Compound; Symmetry; Case; Theory; Remark; Zr-91 spin-dipolar hyperfine constant A_dip (A∥ = A_iso + 2A_dip) [MHz]
α-Al2O3; R-3c, no. 167; substitutional Zr impurity at the Al site paired with a substitutional La impurity at the Al site (Zr_Al–La_Al), charge 0, spin 1/2, about C3 symmetry, nucleus: Zr with 6 O at 2.08 to 2.13 Å, part of the defect and with the most spin; DD-PBE0 on HSE06 geometries; "hardly checked against measurements for such a metal; the orbital term is left out, and may be large; the isotropic part lacks core polarization"; -17.2
HfZrO4; Pc; S on O's site, polar orthorhombic phase, Hf and Zr in alternate (001) planes, charge -1, spin 1/2, on the O site with 1 Hf and 2 Zr at a mean 2.11 Å, about C1 symmetry, nucleus: Zr with 7 O at 2.09 to 2.22 Å, 3.19 Å from the atom with the most spin; DD-PBE0 on HSE06 geometries; "hardly checked against measurements for such a metal; the orbital term is left out, and may be large; the isotropic part lacks core polarization"; -6.09
monoclinic ZrO2; P2_1/c, no. 14; substitutional Nb impurity at the Zr site paired with a substitutional C impurity at the O site (Nb_Zr–C_O), charge -2, spin 1/2, on the O site with 4 Zr at a mean 2.21 Å, about C1 symmetry, nucleus: Zr with 7 O at 2.06 to 2.27 Å, 3.46 Å from the atom with the most spin; DD-PBE0 on HSE06 geometries; "hardly checked against measurements for such a metal; the isotropic part lacks core polarization"; 0.24
ZrSiO4; I4_1/amd, no. 141; substitutional N impurity at the O site paired with a substitutional N impurity at the O site (N_O–N_O), charge -1, spin 1/2, about C1 symmetry, nucleus: Zr with 2 N at 2.04 to 2.26 Å and 6 O at 2.17 to 2.38 Å, 2.26 Å from the atom with the most spin; PBEsol on HSE06 geometries; "this charge is never the stable one; the isotropic part lacks core polarization"; 0.57
wurtzite AlN; P6_3mc, no. 186; vacancy on the N sublattice paired with a substitutional Zr impurity at the Al site (V_N–Zr_Al), charge 0, spin 1, about Cs symmetry, nucleus: Zr with 4 N at 2.10 to 2.86 Å, part of the defect and with the most spin; HSE06; "hardly checked against measurements for such a metal; the orbital term is left out, and may be large; the isotropic part lacks core polarization"; -6.88